DFT results

- triclinic Na6Zn(SO4)4·2H2O [P-1]: r2SCAN shifted to the HSE06 gap refractive index at 589 nm in a direction 13° from the b axis 1.54, n (λ = 589 nm, E at 34° to a) 1.55, refractive index at 589 nm at 42° to the c axis 1.56
- Zr2Zn2Sn [Cmmm]: DFT-r2SCAN atomic volume 18.8 Å³/atom
- monoclinic Au2Pd2Ti [C2/m]: DFT-r2SCAN theoretical band gap with SOC 0.00 eV
- tetragonal Al10Cr2Ca [P4/nmm]: DFT-r2SCAN Cr 3d orbital occupancy per atom 5.4, DOS-weighted average of E − E_F over occupied Cr 3d states -1.85 eV, Al 3p orbital occupancy per atom 2.2, DOS-weighted average of E − E_F over occupied Al 3p states -3.79 eV
- orthorhombic RhZrSc2 [Imm2]: DFT-r2SCAN ρλ figure of merit along the worst transport axis 18.2 ×10⁻¹⁶ Ω m²
- In2VF6 [P21/c]: r2SCAN+U F 2p orbital occupancy per atom 5.6, VBM-referenced center of mass of the occupied F 2p partial DOS -5.99 eV
- triclinic Nb3Ba7O15 [P1]: DFT-HSE06 theoretical minimum direct energy gap 2.30 eV
- orthorhombic Pt6Ni2LaCaB2 [Cmmm]: DFT-r2SCAN Ca 3d projected DOS at the Fermi level (states/eV per Ca atom) 0.14, La 5d projected DOS at the Fermi level (states/eV per La atom) 0.17, La 4f projected DOS at the Fermi level (states/eV per La atom) 0.036, Ni 3d projected DOS at the Fermi level (states/eV per Ni atom) 1.20, Pt 5d projected DOS at the Fermi level (states/eV per Pt atom) 0.27, B 2p projected DOS at the Fermi level (states/eV per B atom) 0.17
- monoclinic Ga2Au2Pd [C2/m]: DFT-r2SCAN theoretical band gap with SOC 0.00 eV
- orthorhombic Mo2Ca3O7 [Cmc21]: r2SCAN+U EFG tensor eigenvalue V_zz for Mo -7.65 ×10²¹ V/m², Mo quadrupolar asymmetry parameter η_Q 0.47, Mo NQCC (absolute value) 4.07 MHz, highest NQR transition frequency for Mo 1.17 MHz
- orthorhombic BeSeO3·H2O [P212121]: r2SCAN shifted to the HSE06 gap real part of the refractive index for E ∥ a at 589 nm 1.65, index of refraction along b at a wavelength of 589 nm 1.76, n_c(589 nm) 1.75
- triclinic C18H16BrFO2 [P1]: r2SCAN+rVV10 average volume of carbon atoms by Bader partitioning 10.0 Å³, average volume of hydrogen atoms by Bader partitioning 6.4 Å³, average volume of oxygen atoms by Bader partitioning 15.8 Å³, average volume of bromine atoms by Bader partitioning 37.3 Å³, average volume of fluorine atoms by Bader partitioning 15.8 Å³
- monoclinic RuCa2SbO6 [P21/c]: DFT-r2SCAN largest local spin moment inside an integration sphere 0.62 μ_B, ΔE (lowest non-altermagnetic order minus lowest altermagnetic order) -1.0 meV per magnetic atom
- orthorhombic Ga2ZnZr2 [Fdd2]: DFT-r2SCAN Zr 4d projected DOS at the Fermi level (states/eV per Zr atom) 1.18, Zn 3d projected DOS at the Fermi level (states/eV per Zn atom) 0.029, Ga 4s projected DOS at the Fermi level (states/eV per Ga atom) 0.020, Ga 4p projected DOS at the Fermi level (states/eV per Ga atom) 0.23
- tetragonal CuTiGeSi [P4/nmm]: DFT-r2SCAN ρλ figure of merit along the worst transport axis 18.3 ×10⁻¹⁶ Ω m²
- tetragonal PdRhNb2 [P4/mmm]: DFT-r2SCAN ΔE_f -0.37 eV per atom
- trigonal Pt2SrBa3O9 [P-3m1]: DFT-r2SCAN EFG tensor eigenvalue V_zz for Sr -2.71 ×10²¹ V/m², Sr quadrupolar asymmetry parameter η_Q 0.00, Sr NQCC (absolute value) 20.0 MHz, highest NQR transition frequency for Sr 3.33 MHz
- tetragonal CuIrRh2 [P4/mmm]: DFT-r2SCAN compression modulus 259 GPa
- C4H7K3O12P2 [P-1]: r2SCAN+rVV10 hull distance 116 meV atom⁻¹, cohesive energy E_c 4.75 eV per atom, mass per unit volume 2.12 g/cc
- cubic GaMoRu2 [Fm-3m]: DFT-r2SCAN optical reflectivity R at 450 nm 64 %, optical reflectivity R at 550 nm 59 %, optical reflectivity R at 633 nm 57 %, optical reflectivity R at 650 nm 56 %
- hexagonal CuNi3Co3 [P63/m]: DFT-r2SCAN atomic volume 10.8 Å³/atom
- tetragonal MnLaAs2 [P4/nmm]: DFT-r2SCAN density of electronic states at ε_F 0.38 per eV per atom
- rhombohedral Bi2Ti3 [R-3m]: DFT-r2SCAN average partial charge on titanium by Bader partitioning 0.70 e, average partial charge on bismuth by Bader partitioning -1.05 e
- Mg9InGa2 [P4/mmm]: DFT-r2SCAN volume-normalised absorption cross-section of a small spherical particle in water over 400–700 nm 7.7 μm²/μm³, volume-normalised absorption cross-section of a small spherical particle in water over 700–1350 nm 2.0 μm²/μm³
- rhombohedral BaGeI6O18 [R3]: DFT-r2SCAN hull distance 3 meV atom⁻¹, cohesive energy E_c 3.20 eV per atom, mass per unit volume 5.16 g/cc, formation energy with SOC -0.706 eV per atom
- WSeS [P-3m1]: r2SCAN+rVV10 conduction-band effective mass 0.57 m0
- Zr4TaGa3 [I4/mcm]: DFT-r2SCAN theoretical band gap with SOC 0.00 eV
- tetragonal AlAuSc2 [P4/mmm]: DFT-r2SCAN closest Sc–Au contact distance 2.91 angstrom, closest Sc–Al contact distance 2.97 angstrom
- tetragonal SnPt6Fe [P4/mmm]: DFT-HSE06 theoretical electronic band gap 0.00 eV
- trigonal GaLiP2Se6 [P-31c]: r2SCAN+rVV10 average partial charge on lithium by Bader partitioning 0.89 e, average partial charge on gallium by Bader partitioning 1.10 e, average partial charge on phosphorus by Bader partitioning 0.40 e, average partial charge on selenium by Bader partitioning -0.47 e
- monoclinic Au2Y3La2 [C2/m]: DFT-r2SCAN density of electronic states at ε_F 0.93 per eV per atom
- tetragonal InPt2Ca5 [I4/mcm]: DFT-r2SCAN imaginary part of the interband dielectric function at 3 eV 5.7, imaginary part of the interband dielectric function at 5 eV 4.7